Simulation summary

At the r2SCAN level, interstitial Cd (Cdᵢ) diffusion in Mo₂C (Pbcn, #60) (cell edges ordered a < c < b) shows a q_Bader(Cd) at the transition state of 0.10 e, a μ(Cd) at the transition state of 0 μB, a saddle-point relaxation volume of 19.8 Å³, a d_min(Cd-C) at the TS of 2.37 angstrom and a d_min(Cd-Mo) at the TS of 2.44 angstrom. According to r2SCAN, vacancy-mediated migration of Cd in ScAl (Pm3̄m, #221) (substitutional on the Sc site, paired with V_Sc) has a net atomic charge of Cd from Bader analysis, lowest-energy state of -0.50 e, a magnetic moment of Cd in the lowest-energy state of 0 μB, a ΔV_rel (ground state) of -10.6 Å³, a nearest cadmium-aluminum separation in the lowest-energy state of 2.94 angstrom and a nearest cadmium-scandium separation in the lowest-energy state of 3.20 angstrom. At the r2SCAN level, the complex formed by Cd substituting for Ga and a P vacancy (Cd(Ga)–V(P)) in zincblende GaP (F4̄3m, #216) (charge +2, atom: Cd with 3 P at 2.45 Å, part of the defect) shows a QTAIM atomic charge of Cd in the ground state of 0.54 e. According to r2SCAN, interstitial Cd (Cdᵢ) diffusion in TiB₂ (P6/mmm, #191) has a q_Bader(Cd) at the transition state of -0.05 e, a μ(Cd) at the transition state of 0 μB, a saddle-point relaxation volume of 27.4 Å³, a d_min(Cd-B) at the TS of 2.07 angstrom and a d_min(Cd-Ti) at the TS of 2.18 angstrom. According to r2SCAN, cleavage through a sheet of Cd on Al sites in the (10-10) plane of AlN (P6₃mc, #186) (wurtzite phase, Cd areal density 1.62 nm⁻² (1 per 4 in-plane primitive cells), neutral supercell, cleavage plane between atomic layers separated by 1.79 Å, mixed Al/N termination on each side, Cd on the relaxed cleavage surface) has a Cd Bader charge of 0.97 e, a minimum Cd-N distance of 2.18 angstrom, a signed perpendicular distance Δz of Cd above the outermost atom of the host of 0.17 angstrom and a local magnetic moment on Cd of 0.00 μB.